{"compound": "Ti3Fe4Ga intermetallic", "space_group": "P4/mmm", "method": "MACE-MPA-0 (machine-learned potential)", "lowest ω_opt(Γ) (< 0 if imaginary) [1/cm]": 97.53}
{"compound": "Ag3Br4Cl", "space_group": "Cm", "method": "DFT-HSE06", "remark": "doubtful: it includes the strain energy of another functional's geometry", "ΔE_f [eV/atom]": -0.36}
{"compound": "Ca3Hf2TaN6", "space_group": "C2/m", "system": "(100) surface, 13.9 Å film", "method": "DFT-HSE06", "near-Fermi-level density of states (DOS, window half-width ≈ 0.2 eV) [states/eV per atom]": 0.113}
{"compound": "GeO2", "space_group": "Pna21", "system": "(010) surface, 7.2 Å film", "method": "BEEF-vdW", "electron affinity (EA) [eV]": 5.81}